Compound; Space group; System; Method; Distance from the Pd atom to its nearest neighbour, N (charge +2) [Å]; Displacement of the Pd atom from the lattice site (charge +2) [Å]; Distance from the Pd atom to its nearest neighbour, N (charge +1) [Å]; Displacement of the Pd atom from the lattice site (charge +1) [Å]; Distance from the Pd atom to its nearest neighbour, N (charge 0) [Å]; Displacement of the Pd atom from the lattice site (charge 0) [Å]
ordered Ga0.125Al0.875N; Cm, no. 8; Pd_Ga, ordered alloy; HSE06; 1.95; 0.11; 1.99; 0.08; 2.07; 0.00